cesium tin chloride (CsSnCl₃) in I4/mcm by SCAN+rVV10 => formation energy per atom -1.66 eV/atom
Li₂Al₂Se₃Te in C2 by r²SCAN => mean atomic volume 24.8 A^3/atom
strontium metatantalate (SrTa₂O₆) in C2/m, under +3.6% shear between [100] and [010] by GGA-PBEsol => calculated band-gap energy 4.12 eV; vs experiment: unstrained SrTa2O6 (phase not stated): band gap 4.4 eV (powder)
Sr₂Ca₄TeSe₂S₃ in C2 by DD-RSH-CAM+SOC => calculated band-gap energy 3.40 eV